1. Al₂Y₂SrGe₂Te₃ (Cm): r2SCAN+rVV10 shear modulus G 34 GPa, Young modulus 82 GPa
2. 1T-TiS₂ (P3̄m1): r2SCAN+rVV10 shear modulus G 31 GPa, Young modulus 74 GPa
3. Bi₅La₃O₁₂ (P1̄): r2SCAN+U shear modulus G 24 GPa, Young modulus 62 GPa
4. GaZnLa₃SeS₆ (P6₃): r2SCAN+rVV10 shear modulus G 30 GPa, Young modulus 78 GPa
5. Ru₂Er₃Ge₃ (Cmcm): DFT-r2SCAN shear modulus G 64 GPa, Young modulus 161 GPa
6. Sr₄SiP₄ (P4̄3n): r2SCAN+rVV10 shear modulus G 34 GPa, Young modulus 85 GPa
7. GeSeS (C2/c): r2SCAN+D4 shear modulus G 9 GPa, Young modulus 23 GPa
8. V₂PbO₆ (C2/m): DFT-PBEsol shear modulus G 26 GPa, Young modulus 59 GPa
9. ZnNi₃ZrMgSb₃ (Cm): r2SCAN+rVV10 shear modulus G 57 GPa, Young modulus 147 GPa
10. LaV3O9 (P63/m): DFT-r2SCAN shear modulus G 13 GPa, Young modulus 33 GPa
11. ScTi2N (Cmmm): DFT-r2SCAN shear modulus G 74 GPa, Young modulus 187 GPa
12. RhY₄Se₃ (I4/mmm): DFT-r2SCAN shear modulus G 33 GPa, Young modulus 84 GPa
13. CsNa2Hf6N9 (C2/m): DFT-r2SCAN shear modulus G 68 GPa, Young modulus 174 GPa
14. InPtZrLi (F4̄3m): DFT-r2SCAN shear modulus G 70 GPa, Young modulus 177 GPa
15. Re₂B₃ (P6̄m2): DFT-r2SCAN shear modulus G 273 GPa, Young modulus 653 GPa
16. La₄Si₂O₈NF (P2₁): DFT-r2SCAN shear modulus G 43 GPa, Young modulus 111 GPa